Relaxed structures from a DFT study of a Ga dangling bond (backed by two As and one O) near the interface of Al2O3 on cation-terminated In0.5Ga0.5As(001)

They can include metastable forms and reference structures, such as a clean host or a free molecule. Learned potentials proposed many of the starting structures, and made any amorphous part.

A reaction's end (Al58As48Ga28H4In28O99), relaxed in r2SCAN:
265
Lattice="11.849 0 0 0 11.7451 0 0.4268 0.5867 31.418" pbc="T T T"
In 6.541 5.629 0.027
In 0.471 0.111 0.069
Ga 9.107 3.136 0.106
O 7.897 10.601 0.136
Ga 2.675 3.309 0.245
In 11.444 6.606 0.277
In 6.149 0.062 0.463
Ga 2.922 9.17 0.868
Ga 8.991 9.278 0.857
As 4.402 4.737 1.516
As 7.667 1.81 1.663
As 10.276 4.71 1.664
As 7.554 7.467 1.749
As 1.7 1.664 1.828
As 1.566 7.462 1.833
As 10.568 10.777 1.892
As 4.443 10.626 2.012
In 0.07 3.215 3.125
In 5.944 3.268 3.082
Ga 9.042 0.364 3.23
Ga 3.13 6.078 3.191
Ga 8.905 6.073 3.247
In 6.021 8.959 3.29
In 0.104 9.111 3.322
Ga 3.028 0.346 3.398
As 1.719 4.627 4.631
As 7.663 10.535 4.624
As 4.487 1.793 4.718
As 10.335 1.833 4.718
As 7.547 4.625 4.693
As 4.361 7.583 4.737
As 10.321 7.567 4.676
As 1.711 10.541 4.795
In 6.063 0.238 6.132
In 0.126 6.12 6.11
Ga 8.984 9.07 6.134
In 11.915 0.302 6.169
Ga 3.066 3.21 6.159
Ga 8.947 3.222 6.185
In 6.005 6.127 6.178
Ga 3.051 9.073 6.23
As 1.701 1.746 7.629
As 7.618 1.719 7.64
As 4.413 4.659 7.644
As 10.36 4.677 7.606
As 1.674 7.588 7.641
As 7.614 7.622 7.617
As 4.448 10.548 7.633
As 10.333 10.536 7.616
Ga 3.064 0.266 9.084
Ga 8.984 0.253 9.097
In 6.014 3.186 9.11
In 11.935 3.199 9.1
Ga 3.052 6.126 9.088
Ga 9.011 6.155 9.058
In 6.012 9.067 9.114
In 11.91 9.058 9.098
As 7.652 4.688 10.515
As 1.676 10.537 10.529
As 4.42 1.716 10.577
As 10.355 1.713 10.571
As 1.679 4.688 10.558
As 4.419 7.561 10.56
As 10.353 7.568 10.592
As 7.625 10.527 10.564
In 11.949 0.235 12.049
In 6.059 0.27 12.041
Ga 3.043 3.218 11.992
Ga 9.003 3.236 11.999
In 6.086 6.14 12.023
Ga 3.006 9.026 11.966
Ga 8.957 9.032 12.025
In 11.976 6.128 12.098
As 4.473 4.649 13.436
As 4.407 10.461 13.366
As 1.661 1.796 13.475
As 7.647 1.807 13.47
As 10.356 4.657 13.549
As 10.326 10.474 13.47
As 1.683 7.646 13.572
As 7.622 7.596 13.562
Ga 3.06 11.962 14.731
Ga 3.206 6.182 14.889
Ga 8.993 12.012 14.857
In 5.962 3.155 14.989
In 5.952 9.086 14.964
In 11.842 3.121 15.075
Ga 9.05 6.155 15.054
In 11.757 8.963 15.08
As 1.969 4.494 16.229
As 1.62 10.64 16.203
As 4.543 1.367 16.309
As 7.442 10.79 16.279
As 7.707 4.468 16.446
As 10.408 1.452 16.523
As 4.565 7.485 16.531
As 10.376 7.448 16.722
Ga 2.903 9.04 17.483
Ga 8.758 9.164 17.456
Ga 3.136 2.768 17.608
Ga 8.883 2.728 17.93
In 6.755 6.351 17.906
In 0.536 0.39 18.077
O 1.526 7.903 18.166
In 6.085 0.353 18.296
In 1.515 5.864 18.273
O 7.32 8.262 18.334
O 1.626 2.143 18.592
O 7.838 1.479 18.925
O 4.325 3.351 18.937
H 9.664 3.577 18.988
H 9.584 6.48 18.953
O 2.728 9.998 19.11
O 8.723 10.204 19.132
H 9.092 5.105 19.411
O 8.829 6.043 19.383
O 4.296 0.719 19.6
O 3.302 6.009 19.555
Al 1.186 8.704 19.689
Al 7.198 9.339 19.738
O 5.689 10.278 19.663
O 0.759 4.665 19.807
Al 4.588 4.842 19.788
O 6.008 5.887 19.81
O 11.4 9.345 19.811
O 11.674 11.779 19.987
Al 1.17 2.968 20.092
Al 10.17 10.693 20.119
Al 3.975 10.79 20.122
Al 4.39 2.256 20.583
O 12.029 7.167 20.619
Al 8.032 1.504 20.742
O 11.484 2.541 20.829
O 6.294 2.239 20.891
O 2.392 8.37 20.974
O 9.599 0.55 21.12
O 2.621 2.951 21.099
Al 3.148 6.845 21.084
O 7.211 8.262 21.189
Al 0.5 5.608 21.266
O 4.764 4.053 21.377
Al 6.25 6.746 21.372
Al 11.001 8.446 21.403
O 8.59 3.146 21.482
O 9.589 9.665 21.482
Al 11.441 0.877 21.641
O 3.22 10.675 21.818
Al 10.32 3.334 21.948
Al 6.74 3.712 21.914
O 7.364 11.946 21.906
O 2.173 5.678 22.029
O 4.61 6.934 22.017
O 4.333 1.251 22.186
O 10.969 4.983 22.191
O 1.268 0.96 22.398
O 6.965 5.459 22.361
Al 3.101 4.087 22.46
O 9.91 7.463 22.478
Al 8.486 8.612 22.508
O 0.384 9.171 22.511
Al 2.206 9.304 22.481
Al 6.013 1.104 22.612
Al 9.007 11.497 22.796
Al 2.901 12.156 22.823
O 10.884 11.504 23.07
O 11.032 2.379 23.263
O 6.55 2.715 23.359
Al 10.295 6.08 23.483
O 1.626 3.773 23.617
O 2.91 8.122 23.645
O 4.191 4.756 23.721
O 8.543 10 23.704
Al 1.059 2.091 23.803
Al 3.827 6.568 23.848
O 7.619 7.708 23.83
Al 11.855 10.297 23.847
O 8.853 1.189 23.937
Al 7.295 6.007 24.051
O 1.837 10.368 24.105
O 8.982 5.199 24.235
O 6.19 0.474 24.375
O 2.821 1.326 24.364
O 11.778 6.389 24.428
Al 7.354 1.79 24.606
Al 1.2 5.13 24.738
O 5.312 6.822 24.753
Al 10.331 1.68 24.889
Al 2.43 9.001 25.113
Al 8.187 8.953 25.113
O 12.111 1.448 25.233
O 11.047 9.573 25.235
Al 5.079 4.638 25.255
O 6.835 4.793 25.25
O 2.649 5.96 25.263
O 6.369 9.551 25.406
O 9.493 7.576 25.554
Al 8.569 4.148 25.709
Al 11.427 7.791 25.709
O 10.261 3.362 25.784
Al 3.717 1.466 25.891
Al 5.417 8.167 25.917
Al 6.096 11.235 25.852
O 4.667 3.018 25.977
O 7.853 2.529 26.072
O 1.267 8.324 26.221
O 3.75 8.762 26.235
O 9.764 0.501 26.266
O 1.056 4.313 26.313
O 4.589 11.802 26.54
O 8.609 9.703 26.709
Al 10.301 10.513 26.705
Al 0.76 1.05 26.844
O 4.559 5.354 26.909
Al 2.645 5.107 27.029
O 11.164 6.572 27.047
O 2.415 1.492 27.128
Al 11.438 3.667 27.094
Al 9.399 6.656 27.057
O 6.598 7.47 27.092
O 12.114 11.177 27.068
O 6.964 12.056 27.205
O 8.751 5.043 27.257
Al 8.48 1.276 27.366
Al 2.62 8.096 27.609
Al 4.883 3.658 27.748
O 11.569 2.069 27.871
O 1.939 6.452 27.989
Al 7.647 8.834 28.046
Al 5.624 6.328 28.136
O 3.128 3.808 28.213
O 10.837 9.449 28.212
Al 12.126 6.206 28.45
O 4.187 7.553 28.414
O 6.069 9.707 28.446
Al 5.435 12.098 28.362
O 4.935 2.086 28.479
O 8.83 2.661 28.541
O 6.295 4.609 28.479
O 8.884 7.462 28.471
Al 12.226 10.415 28.626
Al 8.042 4.217 28.725
O 11.766 4.495 28.69
O 1.974 9.522 28.696
Al 3.101 1.949 28.766
O 9.254 12.042 28.813
O 3.728 11.895 29.149
Al 10.57 1.413 29.229
Al 5.209 8.56 29.44
Al 10.009 8.473 29.467
O 8.451 9.497 29.531
O 11.449 7.183 29.682
O 11.761 11.772 29.724
O 6.205 7.111 29.752
Al 3.037 10.47 29.772
Al 8.095 11.157 29.795
O 6.538 12.022 29.836
O 1.734 2.129 29.918
Al 0.652 3.535 30.025
O 8.345 4.747 30.438
O 10.905 2.676 30.572
O 4.191 9.375 30.592
H 4.138 3.25 30.688
O 1.504 4.651 31.069
O 10.475 8.813 31.185
O 2.148 10.776 31.255

A reaction's end (Al58As48Ga28H4In28O99), relaxed in r2SCAN:
265
Lattice="11.849 0 0 0 11.7451 0 0.4268 0.5867 31.418" pbc="T T T"
In 6.548 5.625 0.033
In 0.47 0.111 0.07
Ga 9.112 3.134 0.111
O 7.89 10.596 0.138
Ga 2.675 3.314 0.247
In 11.449 6.604 0.281
In 6.148 0.067 0.462
Ga 2.924 9.177 0.873
Ga 8.992 9.278 0.856
As 4.396 4.751 1.513
As 7.66 1.819 1.662
As 10.271 4.718 1.667
As 7.547 7.476 1.746
As 1.692 1.674 1.828
As 1.562 7.474 1.837
As 10.56 10.789 1.888
As 4.437 10.642 2.013
In 0.066 3.227 3.123
In 5.936 3.282 3.076
Ga 9.035 0.378 3.226
Ga 3.125 6.092 3.189
Ga 8.897 6.088 3.244
In 6.015 8.973 3.284
In 0.097 9.127 3.316
Ga 3.02 0.362 3.397
As 1.709 4.647 4.626
As 7.65 10.555 4.617
As 4.474 1.815 4.713
As 10.322 1.854 4.713
As 7.532 4.646 4.688
As 4.348 7.605 4.73
As 10.306 7.591 4.667
As 1.697 10.563 4.789
In 6.051 0.263 6.12
In 0.113 6.146 6.092
Ga 8.971 9.096 6.125
In 11.902 0.327 6.162
Ga 3.054 3.233 6.153
Ga 8.934 3.249 6.175
In 5.991 6.153 6.17
Ga 3.037 9.097 6.221
As 1.683 1.776 7.62
As 7.598 1.753 7.626
As 4.394 4.69 7.636
As 10.344 4.714 7.589
As 1.649 7.619 7.626
As 7.597 7.653 7.606
As 4.428 10.581 7.617
As 10.311 10.57 7.607
Ga 8.995 6.189 9.044
Ga 3.048 0.297 9.072
Ga 8.965 0.297 9.083
In 6 3.223 9.098
In 11.919 3.242 9.082
Ga 3.02 6.155 9.07
In 5.996 9.107 9.094
In 11.891 9.095 9.082
As 7.646 4.719 10.503
As 4.387 7.604 10.521
As 1.649 10.579 10.514
As 7.593 10.584 10.544
As 4.396 1.759 10.559
As 10.331 1.77 10.55
As 1.655 4.723 10.554
As 10.325 7.616 10.576
Ga 2.983 9.062 11.936
In 6.041 0.335 12.03
In 11.934 0.309 12.021
Ga 3.016 3.243 11.989
Ga 8.993 3.28 12.008
In 6.049 6.177 11.964
Ga 8.928 9.094 11.996
In 11.932 6.163 12.08
As 4.358 10.532 13.324
As 4.484 4.667 13.398
As 10.286 10.57 13.424
As 1.619 1.852 13.485
As 7.629 1.858 13.48
As 1.663 7.673 13.534
As 7.558 7.657 13.492
As 10.329 4.712 13.569
Ga 3.029 12.016 14.729
Ga 3.178 6.172 14.819
Ga 8.983 0.336 14.88
In 5.939 9.192 14.887
In 5.963 3.215 15.018
Ga 8.968 6.242 14.996
In 11.756 9.071 14.973
In 11.86 3.238 15.136
As 2.077 4.495 16.236
As 1.578 10.693 16.203
As 4.554 1.374 16.299
As 7.399 10.847 16.278
As 4.46 7.612 16.395
As 10.372 1.564 16.547
As 7.664 4.588 16.494
As 10.268 7.65 16.552
Ga 8.677 9.206 17.441
Ga 2.794 9.044 17.478
Ga 3.161 2.742 17.633
H 10.601 5.91 17.638
In 6.41 6.467 17.754
O 11.114 5.103 17.904
Ga 8.805 2.781 17.983
In 0.473 0.44 18.072
O 1.493 7.838 18.175
In 1.433 5.777 18.296
In 6.062 12.084 18.312
O 7.344 8.194 18.362
O 1.648 2.13 18.624
H 10.637 4.66 18.628
O 7.821 1.452 18.935
O 4.352 3.307 18.967
H 9.457 3.62 19.131
O 2.709 9.96 19.112
O 8.705 10.182 19.141
O 4.3 0.677 19.611
O 3.344 5.978 19.556
Al 1.168 8.627 19.709
Al 7.194 9.299 19.749
O 5.678 10.223 19.665
Al 4.625 4.808 19.801
O 6.053 5.869 19.773
O 11.393 9.292 19.833
O 0.905 4.607 19.947
O 11.671 11.732 19.981
Al 10.168 10.645 20.123
Al 3.964 10.742 20.121
Al 1.229 2.905 20.163
Al 4.42 2.21 20.61
O 12.046 7.118 20.657
Al 8.041 1.462 20.755
O 11.497 2.498 20.83
O 6.308 2.192 20.912
O 2.403 8.329 20.978
O 9.606 0.51 21.122
Al 3.188 6.817 21.075
O 2.682 2.88 21.16
O 7.234 8.216 21.191
Al 0.56 5.581 21.345
O 4.81 4.032 21.391
Al 6.266 6.706 21.359
Al 11.002 8.405 21.42
O 8.602 3.094 21.515
O 9.589 9.631 21.495
Al 11.444 0.832 21.638
O 3.21 10.639 21.813
Al 6.762 3.67 21.928
O 7.379 11.898 21.919
Al 10.336 3.3 21.954
O 4.643 6.918 22.017
O 2.241 5.678 22.093
O 4.361 1.182 22.202
O 10.991 4.947 22.212
O 6.996 5.427 22.35
O 1.272 0.926 22.398
Al 3.14 4.054 22.487
O 9.902 7.417 22.477
Al 8.488 8.581 22.522
O 0.388 9.127 22.53
Al 2.21 9.267 22.482
Al 6.035 1.057 22.634
Al 9.018 11.46 22.805
Al 2.907 12.119 22.829
O 10.893 11.468 23.068
O 11.045 2.349 23.271
O 6.563 2.678 23.374
Al 10.306 6.047 23.493
O 1.631 3.75 23.617
O 4.218 4.727 23.735
O 2.927 8.104 23.654
O 8.552 9.966 23.718
Al 1.066 2.063 23.804
Al 3.821 6.536 23.838
O 7.616 7.678 23.842
O 8.867 1.154 23.949
Al 11.866 10.269 23.855
Al 7.317 5.972 24.045
O 1.848 10.349 24.106
O 8.995 5.168 24.241
O 2.829 1.312 24.363
O 11.79 6.367 24.432
O 6.213 12.184 24.392
Al 7.371 1.758 24.62
Al 1.209 5.102 24.746
O 5.298 6.786 24.768
Al 10.341 1.658 24.898
Al 8.187 8.925 25.124
Al 2.443 8.983 25.118
O 12.12 1.422 25.238
O 11.054 9.554 25.244
Al 5.09 4.65 25.276
O 6.849 4.778 25.26
O 2.658 5.929 25.269
O 6.371 9.525 25.415
O 9.499 7.553 25.556
Al 8.577 4.126 25.719
Al 11.436 7.772 25.714
O 10.269 3.34 25.79
Al 3.724 1.462 25.893
Al 5.418 8.139 25.919
Al 6.101 11.208 25.869
O 4.67 3.018 25.989
O 7.862 2.508 26.084
O 1.277 8.306 26.223
O 3.757 8.746 26.247
O 1.059 4.292 26.322
O 9.771 12.227 26.279
O 4.595 11.796 26.545
O 8.613 9.682 26.716
Al 10.306 10.494 26.712
Al 0.766 1.034 26.852
O 4.563 5.348 26.932
Al 2.648 5.092 27.038
O 2.42 1.484 27.13
Al 11.442 3.65 27.102
Al 9.406 6.64 27.064
O 11.171 6.559 27.053
O 6.599 7.454 27.101
O 12.123 11.16 27.076
O 6.969 12.037 27.217
O 8.763 5.025 27.265
Al 8.485 1.257 27.377
Al 2.624 8.083 27.619
Al 4.887 3.649 27.76
O 11.573 2.054 27.878
O 1.942 6.439 27.995
Al 7.648 8.817 28.054
O 3.13 3.796 28.223
Al 5.627 6.318 28.153
O 10.839 9.438 28.221
O 4.187 7.544 28.432
Al 5.435 12.09 28.366
O 4.938 2.077 28.49
O 6.303 4.597 28.49
Al 12.13 6.194 28.458
O 8.888 7.447 28.477
O 6.073 9.695 28.453
O 8.841 2.647 28.552
Al 12.226 10.405 28.636
Al 8.049 4.204 28.733
O 11.765 4.484 28.695
O 1.973 9.509 28.706
Al 3.102 1.94 28.769
O 9.252 12.028 28.825
O 3.727 11.886 29.15
Al 10.566 1.406 29.236
Al 10.01 8.461 29.473
Al 5.21 8.555 29.451
O 8.451 9.482 29.539
O 11.45 7.173 29.687
O 11.759 11.764 29.73
O 6.212 7.107 29.76
Al 3.037 10.462 29.776
Al 8.089 11.143 29.798
O 6.533 12.012 29.84
O 1.737 2.122 29.924
Al 0.654 3.527 30.03
O 8.351 4.743 30.442
O 10.908 2.67 30.58
O 4.194 9.374 30.601
H 4.142 3.253 30.696
O 1.503 4.652 31.068
O 10.479 8.81 31.189
O 2.147 10.776 31.257

A reaction's end (Al58As48Ga28H4In28O99), relaxed in r2SCAN:
265
Lattice="11.849 0 0 0 11.7451 0 0.4268 0.5867 31.418" pbc="T T T"
In 6.538 5.627 0.026
In 0.47 0.114 0.063
Ga 9.108 3.134 0.107
O 7.888 10.596 0.132
Ga 2.672 3.309 0.246
In 11.44 6.606 0.28
In 6.144 0.064 0.458
Ga 2.921 9.174 0.865
Ga 8.985 9.277 0.854
As 4.395 4.741 1.521
As 7.661 1.811 1.664
As 10.27 4.712 1.668
As 1.692 1.667 1.831
As 1.561 7.47 1.834
As 7.547 7.468 1.752
As 10.561 10.779 1.891
As 4.439 10.633 2.013
In 0.063 3.219 3.129
In 5.936 3.269 3.083
Ga 9.034 0.365 3.23
Ga 3.118 6.083 3.194
Ga 8.897 6.075 3.251
In 6.014 8.963 3.291
In 0.095 9.115 3.324
Ga 3.02 0.349 3.401
As 1.704 4.636 4.64
As 7.651 10.54 4.631
As 4.476 1.799 4.725
As 10.323 1.838 4.72
As 7.535 4.629 4.699
As 4.349 7.591 4.737
As 10.311 7.572 4.682
As 1.7 10.547 4.799
In 6.05 0.244 6.14
In 0.109 6.124 6.125
Ga 8.972 9.073 6.139
In 11.902 0.309 6.17
Ga 3.053 3.217 6.165
Ga 8.935 3.226 6.189
In 5.989 6.134 6.178
Ga 3.04 9.078 6.234
As 1.683 1.754 7.634
As 10.335 4.682 7.621
As 7.596 7.627 7.622
As 10.32 10.544 7.62
As 4.433 10.554 7.643
As 7.605 1.727 7.65
As 4.396 4.672 7.651
As 1.664 7.596 7.651
Ga 3.046 0.274 9.089
Ga 8.972 0.257 9.105
In 6.003 3.204 9.112
In 11.919 3.207 9.11
Ga 3.036 6.133 9.103
Ga 8.976 6.156 9.073
In 6 9.074 9.123
In 11.902 9.073 9.101
As 1.657 10.554 10.546
As 4.401 1.736 10.57
As 10.338 1.719 10.582
As 1.655 4.701 10.571
As 7.614 4.702 10.555
As 4.409 7.573 10.577
As 10.332 7.58 10.579
As 7.609 10.536 10.577
In 6.04 0.299 12.033
Ga 3.022 3.223 11.997
Ga 8.982 3.236 12.011
Ga 2.995 9.042 11.974
Ga 8.95 9.031 12.023
In 11.933 0.254 12.075
In 6.034 6.143 12.082
In 11.931 6.143 12.099
As 4.388 10.503 13.363
As 1.652 1.817 13.488
As 7.623 1.814 13.487
As 4.394 4.654 13.489
As 10.307 10.471 13.48
As 10.353 4.637 13.558
As 1.66 7.649 13.561
As 7.638 7.593 13.582
Ga 3.067 12.013 14.754
Ga 3.033 6.112 14.949
In 5.968 9.136 14.913
Ga 8.983 12.016 14.862
In 5.946 3.185 14.999
In 11.929 3.21 15.118
Ga 9.011 6.076 15.06
In 11.795 9 15.069
As 1.611 10.691 16.216
As 4.485 1.477 16.343
As 7.445 10.783 16.302
As 4.489 7.546 16.391
As 10.383 1.524 16.46
As 7.612 4.562 16.503
As 1.737 4.721 16.511
As 10.355 7.459 16.678
Ga 2.872 9.015 17.417
Ga 8.744 9.142 17.498
Ga 3.066 2.934 17.631
In 6.425 6.46 17.816
Ga 8.856 2.825 17.861
In 0.454 0.478 18.032
O 1.5 7.961 18.159
In 6.093 0.425 18.291
In 0.369 6.162 18.32
O 7.353 8.206 18.385
O 1.627 2.137 18.6
O 9.945 3.972 18.785
O 7.888 1.555 18.915
O 4.344 3.342 18.947
O 2.808 10.001 19.087
O 8.755 10.189 19.128
H 10.559 3.467 19.338
O 3.418 6.043 19.518
O 4.328 0.714 19.595
Al 1.351 8.944 19.596
H 9.113 5.833 19.723
O 5.732 10.278 19.675
O 0.803 4.65 19.801
Al 4.61 4.848 19.79
O 6.1 5.837 19.802
Al 7.225 9.329 19.764
O 11.509 9.353 19.837
H 8.903 6.52 19.925
O 11.679 11.789 19.962
Al 1.204 2.975 20.092
Al 10.211 10.665 20.127
Al 4.037 10.794 20.13
O 11.832 6.988 20.489
Al 4.404 2.254 20.577
Al 8.051 1.503 20.74
O 11.477 2.545 20.799
O 6.306 2.212 20.888
Al 3.148 6.829 21.001
O 2.295 8.323 20.96
O 9.608 0.52 21.116
O 2.642 2.937 21.11
O 7.223 8.237 21.198
Al 0.515 5.546 21.274
Al 11.027 8.366 21.347
O 4.794 4.034 21.378
Al 6.24 6.728 21.364
O 9.614 9.576 21.425
O 8.598 3.119 21.504
Al 11.444 0.875 21.64
O 3.209 10.633 21.792
Al 6.738 3.705 21.905
O 7.382 11.936 21.906
Al 10.318 3.323 21.962
O 2.181 5.684 22.016
O 4.596 6.95 21.997
O 4.343 1.203 22.17
O 11.006 4.936 22.249
O 1.279 0.948 22.377
Al 3.116 4.092 22.448
O 6.963 5.452 22.364
O 9.925 7.421 22.483
Al 8.519 8.577 22.502
O 0.367 9.07 22.526
Al 2.185 9.261 22.472
Al 6.024 1.093 22.602
Al 9.01 11.501 22.802
Al 2.903 12.121 22.808
O 10.892 11.459 23.037
O 11.047 2.324 23.234
O 6.552 2.704 23.352
Al 10.313 6.057 23.5
O 1.639 3.76 23.61
O 2.916 8.116 23.642
O 4.201 4.761 23.704
O 8.573 9.981 23.679
Al 1.084 2.071 23.794
Al 3.839 6.571 23.804
O 7.632 7.698 23.834
Al 11.836 10.239 23.822
O 8.866 1.182 23.943
Al 7.308 5.997 24.047
O 1.821 10.348 24.073
O 8.987 5.183 24.238
O 6.205 0.464 24.37
O 2.829 1.302 24.35
O 11.792 6.378 24.445
Al 7.359 1.788 24.6
Al 1.217 5.118 24.733
O 5.31 6.812 24.745
Al 10.344 1.675 24.892
Al 8.2 8.946 25.101
Al 2.433 8.997 25.104
O 12.122 1.451 25.228
Al 5.074 4.665 25.25
O 11.048 9.56 25.239
O 6.836 4.792 25.253
O 2.666 5.947 25.258
O 6.379 9.547 25.396
O 9.501 7.565 25.554
Al 8.569 4.143 25.71
Al 11.436 7.778 25.712
O 10.269 3.356 25.774
Al 6.102 11.23 25.847
Al 3.722 1.47 25.879
Al 5.422 8.162 25.903
O 4.659 3.033 25.966
O 7.857 2.522 26.07
O 1.276 8.323 26.219
O 3.757 8.765 26.226
O 9.774 0.496 26.267
O 1.063 4.307 26.311
O 4.597 11.807 26.532
O 8.616 9.699 26.7
Al 10.309 10.507 26.702
Al 0.766 1.049 26.84
O 4.564 5.362 26.915
Al 2.65 5.108 27.024
O 2.421 1.494 27.119
Al 11.445 3.666 27.089
O 11.169 6.57 27.056
Al 9.405 6.65 27.058
O 6.597 7.473 27.089
O 12.121 11.175 27.066
O 6.97 12.05 27.203
O 8.761 5.035 27.258
Al 8.485 1.27 27.363
Al 2.625 8.098 27.603
Al 4.888 3.662 27.739
O 11.573 2.068 27.867
O 1.945 6.453 27.988
Al 7.651 8.834 28.038
Al 5.627 6.331 28.136
O 3.133 3.81 28.211
O 10.842 9.449 28.214
O 4.19 7.56 28.414
O 6.076 9.71 28.447
Al 5.438 12.1 28.354
O 4.94 2.088 28.469
O 8.839 2.657 28.539
O 6.301 4.609 28.477
Al 12.134 6.205 28.454
O 8.885 7.459 28.47
Al 12.229 10.416 28.625
Al 8.046 4.212 28.724
O 11.771 4.493 28.688
O 1.978 9.524 28.695
Al 3.106 1.953 28.757
O 9.254 12.039 28.813
O 3.732 11.898 29.143
Al 10.567 1.417 29.223
Al 5.212 8.565 29.439
Al 10.01 8.471 29.465
O 8.454 9.496 29.525
O 11.453 7.181 29.685
O 11.76 11.774 29.722
O 6.205 7.112 29.753
Al 3.041 10.474 29.768
Al 8.092 11.155 29.79
O 6.537 12.027 29.832
O 1.74 2.13 29.915
Al 0.655 3.533 30.022
O 8.346 4.744 30.439
O 10.907 2.676 30.572
O 4.195 9.381 30.592
H 4.14 3.25 30.694
O 1.502 4.65 31.07
O 10.469 8.809 31.186
O 2.15 10.781 31.251
